r2SCAN+rVV10 predicts that CdTe$_{2}$ in Pa$\bar{3}$ has a weighted surface energy γ̄ (Wulff shape) of 0.38 J/m^2, an area fraction of the dominant facet family in the Wulff shape of 62 %, a Wulff shape flatness of 1, a Wulff shape elongation of 1, a particle sphericity from the Wulff construction of 0.92 and a 5 nm particle formation energy of -0.210 eV per atom. r2SCAN+rVV10 predicts that Ga$_{3}$AlO$_{6}$ in Pna2$_{1}$ has a CB to CB+1 separation ΔE at the CBM k-point of 2.26 eV, a minimum splitting between the top two valence bands near the VBM of 0.00 eV, a hole effective mass in the lightest direction of 2.62 m0, a maximum eigenvalue of the hole effective-mass tensor of 25.96 m0, an energy separation between the VBM and the opposite-spin valence band edge of 0.00 eV and a splitting between the top two valence bands at the VBM of 0.05 eV.